Calculated properties

crystal  theory  result
Σ7 twist (0001) grain boundary in Ru with C for its roomy atom and S for its tight atom  PET-MAD (a learned potential)  average segregation energy per defect -0.573 eV; excess free volume 0.656 Å
Σ5(210) CSL boundary of Ir (cell enlarged 2-fold) hosting N in interstitial cavity 1  PET-MAD (a learned potential)  average segregation energy per defect -0.101 eV; grain boundary energy (GBE) 1.33 J/m^2; excess free volume 0.522 Å
Σ5(310) CSL boundary in Mo decorated with C at interstice no. 1  PET-MAD (a learned potential, grain ang: 20, relaxed ang: 14)  average segregation energy per defect -2.15 eV; excess free volume 0.372 Å
(10-11) grain boundary in Ru with interstitial S at site 1 and substitutional S at the loose site  PET-MAD (a learned potential)  average segregation energy per defect -0.71 eV; grain boundary energy (GBE) -1.33 J/m^2; excess free volume 2.17 Å
a Σ9(221) grain boundary in Ir with H in hole 1 and H in hole 2 and H in hole 3  r²SCAN  average segregation energy per defect -0.722 eV; excess free volume 0.584 Å
Cu Σ9(221) GB + V_Cu (loose site)  LDA (Quantum ESPRESSO, on a learned potential's structure)  average segregation energy per defect -1.17 eV; grain boundary energy (GBE) 1.04 J/m^2
a Σ11(332) grain boundary in Cu with S in hole 1 and its roomy atom taken out and its tight atom taken out  PET-MAD (a learned potential)  average segregation energy per defect -0.773 eV; excess free volume 0.809 Å
a Σ17(223) grain boundary in Cu with C in hole 1 and C in hole 2, in a 2-fold cell  PET-MAD (a learned potential)  average segregation energy per defect -0.815 eV; grain boundary energy (GBE) 0.217 J/m^2; excess free volume 0.304 Å
(20-21) grain boundary in Ru with O in hole 1 and C in hole 3 and its roomy atom taken out  PET-MAD (a learned potential)  average segregation energy per defect -1.03 eV; excess free volume 0.926 Å
Σ3(112) grain boundary in iridium with boron segregated to interstitial site 1, in a 2-fold cell  PET-MAD (a learned potential)  average segregation energy per defect -1.51 eV; grain boundary energy (GBE) 0.179 J/m^2; excess free volume 0.302 Å
sulfur-decorated Σ17(410) boundary in iridium (second structure, one solute atom inserted in cavity 1 and one substituted on the loosely packed site)  PET-MAD (a learned potential)  average segregation energy per defect -2.28 eV; excess free volume 1.42 Å
Σ5(310) CSL boundary of W (cell enlarged 2-fold) hosting C in interstitial cavity 1  PET-MAD (a learned potential)  average segregation energy per defect -2.97 eV; grain boundary energy (GBE) 0.647 J/m^2; excess free volume 0.388 Å
Ru (20-21) GB with O at both interstitial site 1 and the small-volume substitutional site  PET-MAD (a learned potential)  average segregation energy per defect -1.22 eV; grain boundary energy (GBE) -0.808 J/m^2; excess free volume 0.696 Å
4-fold supercell of the (10-11) ruthenium grain boundary with boron occupying interstice 1  PET-MAD (a learned potential)  average segregation energy per defect -0.483 eV; excess free volume 0.162 Å
Σ11(113) GB in Rh with interstitial Si at site 1  r²SCAN (VASP, on a learned potential's structure, mesh ang: 32)  average segregation energy per defect -0.347 eV; grain boundary energy (GBE) 0.0162 J/m^2
Σ5(310) CSL boundary in Co decorated with C at interstice no. 1  r²SCAN (VASP)  average segregation energy per defect -0.878 eV; grain boundary energy (GBE) 0.691 J/m^2
Co Σ5(210) GB with P and H interstitials at sites 1 and 3, respectively  PET-OMATPES (a learned potential)  average segregation energy per defect -1.07 eV; grain boundary energy (GBE) -0.991 J/m^2; excess free volume 0.820 Å
Σ3 (110) twist boundary in molybdenum with interstitial sulfur at position 1 and interstitial oxygen at position 2  PET-MAD (a learned potential)  average segregation energy per defect -1.52 eV; excess free volume 0.894 Å
(10-11) ruthenium grain boundary with carbon in interstice 2 and the compressed host atom removed  PET-MAD (a learned potential)  average segregation energy per defect -0.813 eV; grain boundary energy (GBE) 1.16 J/m^2; excess free volume 0.975 Å
Σ9(114) tungsten grain boundary with silicon in interstice 1 and carbon in interstice 3  r²SCAN (our DFT code, on a learned potential's structure, coarse mesh)  average segregation energy per defect -1.57 eV; grain boundary energy (GBE) 0.273 J/m^2
Σ5(210) CSL boundary in Rh decorated with P at interstice no. 1  PET-MAD (a learned potential, grain ang: 18, relaxed ang: 12)  average segregation energy per defect -2.37 eV; grain boundary energy (GBE) -0.962 J/m^2; excess free volume 0.856 Å
Σ9(114) boundary in molybdenum with one oxygen atom in interstice 3 and another replacing the host atom at the spacious site  PET-MAD (a learned potential)  average segregation energy per defect -1.78 eV; excess free volume 1.20 Å
Σ13(134) grain boundary in Rh with F at interstitial sites 1 and 2  PET-MAD (a learned potential)  average segregation energy per defect -1.90 eV; grain boundary energy (GBE) -0.225 J/m^2; excess free volume 0.760 Å
a Σ11(113) grain boundary in Cu with O in hole 1 and O in hole 2, in a 2-fold cell  PET-MAD (a learned potential)  average segregation energy per defect -0.653 eV; grain boundary energy (GBE) -0.641 J/m^2; excess free volume 0.888 Å
B-decorated W Σ5(310) grain boundary (one B atom in each of interstitial voids 1 and 2)  PET-MAD (a learned potential)  average segregation energy per defect -3.09 eV; excess free volume 0.873 Å
a Σ11(113) grain boundary in Co with N in hole 1, in a 2-fold cell  r²SCAN (VASP)  average segregation energy per defect -0.577 eV; grain boundary energy (GBE) 0.111 J/m^2
(10-11) GB in Ru with interstitial Cl at site 1 and Si substituting for Ru at the compressed site  PET-MAD (a learned potential)  average segregation energy per defect -0.403 eV; grain boundary energy (GBE) -0.58 J/m^2; excess free volume 2.41 Å
Σ11(332) grain boundary in Mo (second structure) with S at interstitial site 1  PET-MAD (a learned potential)  average segregation energy per defect -3.08 eV; grain boundary energy (GBE) 1.41 J/m^2; excess free volume 0.275 Å
Ru (10-15) GB with V_Ru (loose site)  r²SCAN  average segregation energy per defect -0.794 eV; grain boundary energy (GBE) 2.83 J/m^2; excess free volume 0.607 Å; RA 0.7911 fΩ m²
a Σ9(114) grain boundary in W, second form, with B in hole 1 and B in hole 2 and C in hole 3  PET-MAD (a learned potential)  average segregation energy per defect -3.12 eV; grain boundary energy (GBE) -0.695 J/m^2; excess free volume 0.536 Å
Σ5(310) grain boundary in Mo with C at interstitial site 2 and substitutional S at the tight site  PET-MAD (a learned potential)  average segregation energy per defect -0.8 eV; excess free volume 1.25 Å
a Σ11(113) grain boundary in Rh with P in hole 1 and H in hole 2  PET-MAD (a learned potential)  average segregation energy per defect -0.652 eV; grain boundary energy (GBE) -1.31 J/m^2; excess free volume 1.31 Å